Crystal & Space group & System & Theory & Remark & Result \\
\hline
orthorhombic NaLiCuAs & Ama2, No. 40 & - & DFT-PBEsol & - & isotropic shear modulus μ (Hill approximation) 19.17 GPa; polycrystalline Young's modulus (Hill) 49.22 GPa; energy relative to the composition-weighted average of Na$_{2}$CuAs and Li$_{2}$CuAs in their Cmcm forms 36.83 meV per atom; VRH Poisson's ratio 0.284; v$_{L}$ (polycrystal) 4.077 km s⁻¹; shear sound speed (polycrystalline) 2.240 km s⁻¹ \\
rhombohedral ordered ZnS$_{0.375}$Se$_{0.625}$ & R3m, No. 160 & - & hybrid DFT (HSE06) & - & calculated largest E$_{g}$ near the Fermi energy 2.424 eV; calculated HOMO-LUMO gap 2.424 eV \\
monoclinic Mg$_{3}$LuSc$_{2}$N$_{3}$O$_{3}$ & C2/m, No. 12 & - & DFT (LDA) & - & harmonic mean of the directional hole effective masses 0.222 m_e \\
Ta4MoSi3C8 & P3m1 & N substituting for C (site 4 of 8), 1 in 24 & hybrid DFT (HSE06) & - & electronic DOS in a window of about ±0.4 eV centered on the Fermi energy 0.347 states/eV per atom \\
orthorhombic InTeS & Cmcm, No. 63 & (0 0 1) slab, film 14.2 angstroms in thickness & DFT-PBEsol & - & surface energy per unit area 0.24 J/m2 \\
monoclinic ordered CdSe$_{0.25}$Te$_{0.75}$ & Pc, No. 7 & substitutional S impurity at the Te site (site 2 of 3), 1 in every 12 substituted & DFT-PBEsol & - & ΔE$_{sub}$ -0.42 eV \\
orthorhombic Sc$_{3}$CoCu$_{2}$ & Cmmm, No. 65 & substitutional W impurity at the Sc site (8-fold site), dopant: W, 8.33% & DFT-PBEsol & - & electronic DOS in a window of about ±0.4 eV centered on the Fermi energy 0.763 states/eV per atom; M$_{tot}$ per cell 0.000 Bohr magnetons; highest spin moment of any atom 0.000 Bohr magnetons \\
orthorhombic Ba$_{2}$MgP$_{2}$ & Cmc2$_{1}$, No. 36 & (1 0 0) slab, film 6.6 angstroms in thickness & HISS & - & calculated band gap 0.82 eV \\
tetragonal Sr$_{5}$AgZn$_{4}$ & P4/mmm, No. 123 & - & PET-OMAD-S (machine-learned potential) & - & E$_{f}$ -0.17 eV atom⁻¹ \\
monoclinic ordered InSe$_{0.75}$S$_{0.25}$ & P2/m, No. 10 & two-dimensional structure, number of layers: 1 & HSE06+D3 & doubtful & harmonic mean of the directional hole effective masses 3.860 m_e \\
tetragonal Sr$_{2}$CuO$_{2}$ClI & I4mm, No. 107 & (1 0 0) slab, film 4.0 angstroms in thickness & DFT (r2SCAN) & - & work function 5.25 eV \\
CoCu5Al & R3m & (11-20) surface, 5.1 Å film & DFT (r2SCAN) & - & work function 4.32 eV \\